Task: estimate the r2SCAN+U result for AgMnPO4 (space group P-1).
Answer: G-modulus 28.0 GPa, E-modulus 75.9 GPa, transverse contraction ratio 0.35, mass density 4.97 g cm⁻³, bulk modulus under hydrostatic loading 71.7 GPa and A_U 1.6

Q: What does r2SCAN give for NaSn2(PO4)3 (space group R-3c)?
A: The G-modulus is 58.9 GPa, the E-modulus is 151 GPa, the transverse contraction ratio is 0.28, the mass density is 3.75 g cm⁻³, the bulk modulus under hydrostatic loading is 111 GPa and the A_U is 0.31.

Q: What does r2SCAN give for YbMgAu (space group Pnma)?
A: The G-modulus is 25.7 GPa, the E-modulus is 67.7 GPa, the transverse contraction ratio is 0.32, the mass density is 9.60 g cm⁻³, the bulk modulus under hydrostatic loading is 62.0 GPa and the A_U is 0.64.

Task: estimate the r2SCAN result for TiO(SO4)·H2O (space group P212121).
Answer: G-modulus 27.2 GPa, E-modulus 64.8 GPa, transverse contraction ratio 0.19, mass density 2.73 g cm⁻³, bulk modulus under hydrostatic loading 32.8 GPa and A_U 0.94
In experiments on it, the density is 2.71 g/cm³ (orthorhombic).

Q: What does r2SCAN+rVV10 give for C14H14O7Zn (space group P21)?
A: The G-modulus is 8.7 GPa, the E-modulus is 22.9 GPa, the transverse contraction ratio is 0.31, the mass density is 1.81 g cm⁻³, the bulk modulus under hydrostatic loading is 16.9 GPa and the A_U is 3.5.

Task: estimate the r2SCAN result for Tm3Pd4Ge4 (space group Immm).
Answer: G-modulus 65.2 GPa, E-modulus 167 GPa, transverse contraction ratio 0.28, mass density 10.2 g cm⁻³, bulk modulus under hydrostatic loading 128 GPa and A_U 0.06

Q: What does r2SCAN give for monoclinic Rb2MoO4?
A: The G-modulus is 10.2 GPa, the E-modulus is 27.5 GPa, the transverse contraction ratio is 0.34, the mass density is 3.88 g cm⁻³, the bulk modulus under hydrostatic loading is 28.2 GPa and the A_U is 1.7.
As measured, it has a density of 3.877 g/cm³ (I, monoclinic, X-ray powder diffraction).

Task: estimate the r2SCAN result for CsAlSiO4 (space group Pna21).
Answer: G-modulus 29.1 GPa, E-modulus 73.5 GPa, transverse contraction ratio 0.26, mass density 3.65 g cm⁻³, bulk modulus under hydrostatic loading 48.8 GPa and A_U 2.5
Experiment gives CsAlSiO4 (Pna21) a bulk modulus of 42 GPa (ABW framework type zeolite, orthorhombic, 298 K, third-order Birch-Murnaghan fit, synchrotron powder X-ray diffraction).

Task: estimate the r2SCAN result for Ti2Au (space group I4/mmm).
Answer: G-modulus 59.3 GPa, E-modulus 157 GPa, transverse contraction ratio 0.32, mass density 9.54 g cm⁻³, bulk modulus under hydrostatic loading 147 GPa and A_U 2.2

Task: estimate the r2SCAN+U result for VP2O7 (space group P21).
Answer: G-modulus 41.8 GPa, E-modulus 105 GPa, transverse contraction ratio 0.25, mass density 2.97 g cm⁻³, bulk modulus under hydrostatic loading 58.0 GPa and A_U 3.2

Q: What does r2SCAN give for Ag3Bi3InS8 (space group R-3m)?
A: The G-modulus is 19.9 GPa, the E-modulus is 54.1 GPa, the transverse contraction ratio is 0.36, the mass density is 6.45 g cm⁻³, the bulk modulus under hydrostatic loading is 63.1 GPa and the A_U is 0.66.

Q: What does r2SCAN give for Ba3Zn4 (space group Cmcm)?
A: The G-modulus is 7.0 GPa, the E-modulus is 18.9 GPa, the transverse contraction ratio is 0.35, the mass density is 5.17 g cm⁻³, the bulk modulus under hydrostatic loading is 19.2 GPa and the A_U is 4.4.

Task: estimate the r2SCAN+rVV10 result for Tb7RhBr12 (space group R-3).
Answer: G-modulus 12.6 GPa, E-modulus 30.7 GPa, transverse contraction ratio 0.22, mass density 5.84 g cm⁻³, bulk modulus under hydrostatic loading 16.6 GPa and A_U 2.0

Q: What does r2SCAN give for Y5Ni2Ga (space group I4/mcm)?
A: The G-modulus is 17.9 GPa, the E-modulus is 49.0 GPa, the transverse contraction ratio is 0.37, the mass density is 5.54 g cm⁻³, the bulk modulus under hydrostatic loading is 62.1 GPa and the A_U is 0.75.

Q: What does r2SCAN give for La4Ni3Zn (space group Pmm2)?
A: The G-modulus is 8.3 GPa, the E-modulus is 23.5 GPa, the transverse contraction ratio is 0.42, the mass density is 6.90 g cm⁻³, the bulk modulus under hydrostatic loading is 49.7 GPa and the A_U is 1.9.

Q: What does r2SCAN give for α-Al2O3?
A: The G-modulus is 165 GPa, the E-modulus is 407 GPa, the transverse contraction ratio is 0.24, the mass density is 3.99 g cm⁻³, the bulk modulus under hydrostatic loading is 256 GPa and the A_U is 0.14.
In experiments on it, the shear modulus is 145 GPa (α, sapphire, single crystal), the Young's modulus is 400 GPa (rhombohedral, ceramic, 293 K), the Poisson's ratio is 0.22 (α), the density is 3.98 g/cm³ (ceramic, sintered) and the bulk modulus is 257 GPa (corundum, isothermal).